Computed values

* ordered GaSe₀.₅S₀.₅, point defect As_S in a sheet, sublattice concentration 1/8: MS-B86bl IP 5.57 eV
* La₂GeI₂ in #166, sheet, 3L: LDA IP 5.09 eV
* intermetallic TiTaNbRh in #99: r2SCAN length of lattice vector a 3.192 Å, lattice parameter c 6.463 Å
* (0 1 0) IrSbS surface in #29, film 12.0 angstroms in thickness: HSE06 calculated energy band gap 0.79 eV